DFT results

With r²SCAN with HSE06 band edges, we obtain for a S substitutional on O (S$_{O}$) in sinoite (Si$_2$ON$_2$) a (+/0) CTL above the VBM of 0.81 eV, a (+/0) CTL below the CBM of 5.79 eV, a (0/2−) CTL above the VBM of 5.97 eV and a (0/2−) CTL below the CBM of 0.64 eV.